{"compound": "m-HfO2", "system": "defect pair of substitutional carbon on the oxygen site and substitutional tin on the hafnium site, charge +1, spin 1/2, on the O site with 3 Hf at a mean 2.08 Å, about C1 symmetry, nucleus: Hf with 6 O at 2.04 to 2.17 Å and 1 C at 2.33 Å, 2.33 Å from the atom with the most spin", "method": "HSE06", "remark": "this charge is never the stable one", "Voronoi spin population of the atom [electrons]": 0.083, "atomic p spin population ρ_p (PAW sphere) [electrons]": 0.005, "d-projected spin magnetization within the atom's PAW sphere [electrons]": 0.066}